Calculated properties

[learned potential, on a structure that it relaxed and DFT didn't] (210)-oriented CoB surface (space group Pnma), slab: large: E_ads(F) from an ML potential on its own relaxed geometry without DFT relaxation = -0.51 eV